Calculated properties

At the PBE-D4 level, ZIF-type Zn MOF with linker position 2 occupied by F and both 4 and 5 by H shows a bulk modulus B (isotropic strain) of 6.56 GPa and a ρ of 0.963 g/cm³.

According to PBE-D3, Be ZIF with Cl at position 2 and N at 4 and 5 has a bulk modulus B (isotropic strain) of 16.8 GPa, a RI of 1.361 and an ε$_{static}$ of 2.08.

At the DFT code (rVV10) level, InY[Ir(CN)6]2 shows a bulk modulus B (isotropic strain) of 31.4 GPa, a H$_2$O binding energy of 44.5 kJ mol⁻¹ and a ρ of 2.31 g/cm³.

At the PBE-D4 level, TON-type SiO2 with 9 CF2 bridges shows a bulk modulus B (isotropic strain) of 45.5 GPa, an ε$_{static}$ of 3.92 and a H$_2$O binding energy of 26.5 kJ mol⁻¹.

According to PBE-D3, ATO-structured SiGeO$_4$ (number of NH bridges = 1) has a bulk modulus B (isotropic strain) of 19.3 GPa, a RI of 1.539 and an ε$_{static}$ of 4.44.

According to PBE-D4, ZIF-type Be MOF with linker position 2 occupied by F and both 4 and 5 by H has a bulk modulus B (isotropic strain) of 8.36 GPa, an ε$_{static}$ of 2.06 and a ρ of 0.966 g/cm³.

At the PBE-D3 level, ZIF-type Cd MOF with linker position 2 occupied by Cl and both 4 and 5 by H shows a bulk modulus B (isotropic strain) of 4.88 GPa, an ε$_{static}$ of 2.08 and a D$_i$ of 12.4 Å.

At the PBE-D3 level, crystalline InSc[Rh(CN)$_6$]2 shows a bulk modulus B (isotropic strain) of 51.7 GPa, a H$_2$O binding energy of 28.2 kJ mol⁻¹ and a D$_i$ of 4.28 Å.